Computed values

Fd-3m LaPt2(111) on R-3c IrF3(01-12) / r2SCAN+rVV10 with HSE06 band edges (remark: this method failed a lab check: a barrier's change between two metals on one substrate) / electron Schottky barrier: 2.37 eV / hole Schottky barrier: 0.86 eV
HfSi on ZnTe(110) / r2SCAN with HSE06 band edges (remark: this method failed a lab check: a barrier's change between two contacts on one III–V crystal; this method failed a lab check: a barrier's change between two nitrides or other such compounds on Si or Ge) / electron Schottky barrier: 0.89 eV / hole Schottky barrier: 1.07 eV
Ge (110) with a Pt₃In overlayer / r2SCAN with HSE06 band edges (remark: this method failed its lab check) / electron Schottky barrier: 0.64 eV / hole Schottky barrier: 0.01 eV
cubic CoSi (110)/tetragonal NbO₂ (100) interface / r2SCAN+rVV10 with HSE06 band edges (remark: this method failed a lab check: a barrier's change between two metals on one substrate) / electron Schottky barrier: 0.42 eV / hole Schottky barrier: 1.10 eV